compound	system	functional	force pulling the N back (at 4.73 fs) [eV/Å]	force pulling the N back (at 10.7 fs) [eV/Å]	force pulling the N back (at 17.01 fs) [eV/Å]	force pulling the N back (at 25.98 fs) [eV/Å]	force pulling the N back (at 36.37 fs) [eV/Å]	force pulling the N back (at 48.01 fs) [eV/Å]
bare β-Si3N4(10-10)	recoil ejection of N from the surface, PKA: outermost N with 2 N–Si bonds to the surface, E_PKA = 10.2 eV, direction: outward normal, cell: 1.32 nm², temperature: 0 K, one trajectory	r²SCAN molecular dynamics	7.41	2.94	2.24	1.37	0.88	0.51